formula; space group; method; magnetization M [μB per atom]
Ba2PtGa; R3m; DFT-r2SCAN; 0.18
trigonal CaCd2P2; P-3m1; DFT-r2SCAN; 0.00
LaRhSi2; Cmcm; r2SCAN+rVV10; 0.00
monoclinic HgCd2Br6; C2/m; r2SCAN+rVV10; 0.00